First-principles data

CaYPS (space group R3m)
functional: DFT-HSE06
calculated minimum direct band gap: 1.98 eV
calculated electronic band gap Eg with SOC included: 1.22 eV